Calculations on a Zn atom (with a share of the trapped electrons; neighbours O at 2.02, 2.04 and 2.05 Å; nearest metal In at 2.52 Å; 3.48 Å from the defect) at interstitial H (charge -1; as a hydroxyl; nearest metals Zn at 2.6 Å, Ga at 2.7 Å, In at 2.7 Å, Zn at 2.8 Å and Ga at 2.8 Å) in amorphous form of InGaZnO4 with LAK on r2SCAN geometries (remark: such values missed their lab check; a learned potential made the glass; metals trap two of the electrons, and in HSE06 such forms are almost never as stable as charge +1) yield a quadrupole coupling C_Q of ⁶⁷Zn of 29.9 MHz and a field-gradient asymmetry η of 0.49. Calculations on an unsupported (001) nanosheet comprising 6 cationic layers of t-HfO2 (P42/nmc) (indexed with a = 3.6 Å, b = 3.6 Å, c = 5.2 Å, coverage of 1 H2O per 25 Å² on each surface) with r2SCAN+rVV10 (remark: not checked against measurements) yield an energy of the crystal that it was cut from relative to the bulk monoclinic (P21/c) phase of 127.8 meV per cation. With r2SCAN+rVV10, we obtain for Mn_4 on single-layer WSe2 (lowest in energy among the flat-lying isomers) a shortest Mn-Mn distance within the cluster of 2.63 Å, a shortest distance to a surface Se atom of 2.56 Å, a net Bader charge on the cluster of 1.51 e, a net Hirshfeld spin moment on the cluster of 0.1 μB and an adhesion energy against the free cluster frozen in this shape (positive if bound) of 2.07 eV. With HSE06 + Boltzmann transport with a constant mean free path, we obtain for K3Au5In [Imma] (r2SCAN structure, axes a < c < b) (remark: the same calculation in r2SCAN missed its lab check) an apparent carrier density from the size of the mean Hall coefficient at 295 K of 0.472 ×10²² cm⁻³ and a Hall mobility at 295 K per nm of mean free path of 3.50 cm²/(V s). With r2SCAN ΔSCF, we obtain for the Bi_{Si}-Sb_{Si} complex in Si-I (charge 0, atom: Bi with 3 Si at 2.64 to 2.65 Å and 1 Sb at 3.14 Å, part of the defect) (remark: such values missed their lab check, which had only other elements; one k-point can split like atoms by about 0.3 eV; the frozen core may make Bi's shifts too large) a core-level Bi 4f binding-energy shift (relative to Bi on Si's site at charge +1) of -0.94 eV, an initial-state part of the Bi 4f shift (relative to Bi on Si's site at charge +1) of -0.87 eV and a final-state (screening) part of the Bi 4f shift (relative to Bi on Si's site at charge +1) of -0.07 eV. With r2SCAN+rVV10//rev-vdW-DF2, we obtain for the surface reaction Al(CH3CH(CH2)CH3)3(ads) + Ta(CH3)3Cl2(ads) → Al(CH3CH(CH2)CH3)3Cl(ads) + Ta(CH3)3Cl(ads) on Al-terminated Al3Ta(110) (remark: the same calculation in rev-vdW-DF2 missed its lab check; an adsorbed state has a lower form, perhaps behind a barrier; a lower minimum lies just before the saddle; the top lies below the separated reactants or products) an activation barrier from the separately adsorbed reactants of -0.25 eV. With ωB97M-V//ωB97X-D3(BJ), we obtain for the gas-phase dissociative electron attachment e⁻ + Rh(NH2)(chd) → Rh(chd)⁻ + NH2 (chd: 1,3-cyclohexadiene) (remark: not checked against measurements) a thermochemical threshold energy at 0 K of 3.11 eV. With PW6B95-D3(BJ)//ωB97X-D3(BJ), we obtain for the metathesis reaction IrF6 + BH3 → IrHF5 + BH2F in the gas phase (remark: not checked against measurements; strong spin-orbit coupling is left out) a reaction enthalpy at 298 K of -164.6 kJ/mol. With rev-vdW-DF2, we obtain for interstitial N inside the layer in free-standing monolayer 2H-WS2 a most stable charge with Fermi level in mid gap of 0.00 e. With harmonic transition-state theory on RPBE//rev-vdW-DF2, we obtain for CH2NH* dissociation into CH2* and NH* on Co(0001) a log10 of the forward rate constant in s⁻¹ (200 °C) of 4.1, a log10 of the forward rate constant in s⁻¹ (300 °C) of 5.7, a log10 of the forward rate constant in s⁻¹ (400 °C) of 6.9, a log10 of the backward rate constant in s⁻¹ (300 °C, per site at unit coverages) of 2.5 and a log10 of the reaction probability per collision from the gas (300 °C) of -7.2. With BEEF-vdW on rescaled rev-vdW-DF2 geometries, we obtain for Si in place of one Nb atom 0.7 Å below the Si-terminated NbSi2(10-12) surface (remark: the same calculation in rev-vdW-DF2 missed its lab check on pure metals; metastable, as a structure with a displaced host atom lies lower) a substitution energy (Si taken from solid Si, Nb returned to solid Nb) of 2.51 eV and a segregation energy (from the like site 4.1 Å deep, negative if this site is favored) of -1.59 eV. With r2SCAN with a full core hole, we obtain for an O atom (neighbours Ga at 1.83 Å (which has 4 O), In at 2.15 Å (6 O), In at 2.17 Å (6 O)) in amorphous ternary oxide containing indium and gallium in a mole ratio of 1 to 1 (pristine, quenched model 3, 1 eV broadening, energies calibrated against the measured ZnO peak) (remark: not checked against measurements; a learned potential made the glass) a peak cross-section of the O K-edge absorption (1st of 2 peaks) of 1.17 Mb and a peak cross-section of the O K-edge absorption (2nd of 2 peaks) of 0.49 Mb. Calculations on an isolated V⁰–Ge⁰ atom pair (lowest-lying state found, unrestricted orbitals) with scalar-relativistic r2SCAN yield a net number of unpaired spins (0.25 Å apart) of 1, a net number of unpaired spins (0.3 Å apart) of 1, a net number of unpaired spins (0.35 Å apart) of 1, a net number of unpaired spins (0.4 Å apart) of 1, a net number of unpaired spins (0.45 Å apart) of 1 and a net number of unpaired spins (0.5 Å apart) of 1. Calculations on the antipolar Pbca phase of HfO2 with 12.5% of the cations replaced by Gd, another 6.25% by Ge and 3.12% of the O atoms removed for charge compensation (stress-free, Hf26Gd4Ge2O62 SQS supercell, one configuration) with PBEsol (remark: not checked against measurements; a more distorted form of the stress-free antipolar phase is lower) yield an energy relative to the polar Pca21 phase of 4.5 meV per formula unit. Calculations on the elementary step RuH(PF3)3* → RuH(PF3)2* + PF3* on the Ru/Si-terminated (110) surface of RuSi in the CsCl structure type with harmonic transition-state theory on RPBE//rev-vdW-DF2 yield a log10 of the forward rate constant in s⁻¹ (200 °C) of 2.6, a log10 of the forward rate constant in s⁻¹ (300 °C) of 4.3, a log10 of the forward rate constant in s⁻¹ (400 °C) of 5.5 and a log10 of the backward rate constant in s⁻¹ (300 °C, per site at unit coverages) of 2.5. With rev-vdW-DF2, we obtain for W(C2H4)Br adsorbed on W(110) a net Bader charge on the adsorbate of -0.94 e, a work function change on adsorption (one adsorbate per 1.14 nm²) of -0.63 eV and a highest harmonic wavenumber of the adsorbate of 2894 cm-1. Calculations on a Cl atom (in Cl2H2HfN; bonded to Hf; accepting an H bond from N; one of 2 alike) of the adsorbed product of the step N-HfCl3* + NH3 → N-HfCl2(NH2)* + HCl (earlier: HfCl4 binds at N-H and loses Cl as HCl) on β-Si3N4 (0001) with surface densities of 6.0 nm⁻² for NH2 and 6.0 nm⁻² for NH (coverage 0.67 × 10¹⁴ cm⁻²) with PBEsol ΔSCF on r2SCAN+rVV10 geometries (remark: its lab check passed, but had no case like this; the product may have lower forms) yield a core-level Cl 2p3/2 binding energy (from the vacuum level of the adsorbate-free surface, calibrated to one measured line) of 201.64 eV. With r2SCAN with HSE06 band edges, we obtain for a Fe_{B} center in zinc-blende BAs (remark: this method missed its lab check on levels) a zero phonon line (hole capture at charge -1) of 1.10 eV, a relaxation energy (hole capture at charge -1) of 0.12 eV, a mean phonon energy (hole capture at charge -1) of 50 meV, a lower bound on the Huang Rhys factor (hole capture at charge -1) of 2.3, a classical barrier to nonradiative capture (hole capture at charge -1) of 2.11 eV and an emission width at 300 K (hole capture at charge -1) of 0.21 eV. Calculations on polar orthorhombic HfO2 (space group Pca2_1) with 3.12% of the cations replaced by Sc and 1.56% of the anions replaced by F (stress-free, Hf31ScO63F SQS supercell, one configuration) with HSE06 (remark: not checked against measurements) yield a mean optical permittivity of 4.39. Calculations on single Sb atom on free-standing monolayer 1H-MoS2 with a V_MoS3 vacancy complex (one Mo and three neighbouring S, cut from the upper face) with rev-vdW-DF2 on r2SCAN+rVV10 geometries (remark: the same calculation in r2SCAN+rVV10 missed its lab check) yield a binding energy (at its deepest site, against the free atom, positive if bound) of 2.79 eV, an energy relative to the free atom (at the transition state for passing through) of -1.65 eV, an energy relative to an adatom on the pristine sheet (at its deepest site) of -2.30 eV and an energy relative to an adatom on the pristine sheet (at the transition state for passing through) of -1.16 eV. With transition-state theory on HSE06-D3(BJ)//r2SCAN+rVV10, we obtain for the reaction Mo(CO)6 → Mo(CO)5* + CO at a full inhibitor layer of trimethoxy(propyl)silane (bound by Si(nPr)(OMe)3 + H* → SiC5H13O2* + CH4O; 2.8 per nm²), less one molecule per cell, on amorphous SiO2 with 4.1 OH per nm² (1.45 nm² cell, gas at 10 Pa) (remark: not checked against measurements; one patch of a glass that a learned potential made; the slab has a lower form; with estimated vibrations) a log10 of the net rate per site in s⁻¹, ignoring competing reactions (150 °C) of -8.0, a log10 of the net rate per site in s⁻¹, ignoring competing reactions (250 °C) of -6.6 and a log10 of the net rate per site in s⁻¹, ignoring competing reactions (350 °C) of -5.7. Calculations on an O atom (bonded to 2 In and 1 Zn at 1.96 to 2.23 Å) in a-InGaZnO (In:Ga:Zn = 3:1:1) (no defects, quench #3) with r2SCAN with semicore states (remark: such values missed their lab check; a learned potential made the glass; the sign means little, as η is near 1) yield a quadrupole coupling C_Q of ¹⁷O of 4.99 MHz. With r2SCAN+rVV10, we obtain for the hydroxylated (0001) face of hexagonal-phase La2O3 in a rearranged configuration with OH, after exchanging 5.0 OH per square nanometer for bromine (A = 1.20 nm² per surface cell) (remark: a rebuilt layer, which a real surface needn't reach) a shift of the vacuum level from the unmodified surface (against the potential deep in the slab) of 2.71 eV. Calculations on the P21/c monoclinic phase of Hf0.5Zr0.5O2 with Ti dopants occupying 37.5% of cation sites (stress-free, Ti12Hf10Zr10O64 SQS supercell, one configuration) with LDA (remark: not checked against measurements) yield a mean optical permittivity of 5.98.